We ran r2SCAN on Al$_{2}$Ga$_{2}$Pt$_{3}$IrZr$_{4}$ in Imm2 (remark: doubtful: the cell and its end members may not have kept one structure) and found that its energy of mixing from Zr2Pt2GaAl and Zr2Ir2GaAl in the P-6m2 structure is -0.535 meV/atom.
When Zr4Ir3PtGa2Al2 in Imm2 is calculated with SOGGA (remark: doubtful: it includes the strain energy of another functional's geometry), the energy of mixing from Zr2Pt2GaAl and Zr2Ir2GaAl in the P-6m2 structure is -11.86 meV/atom.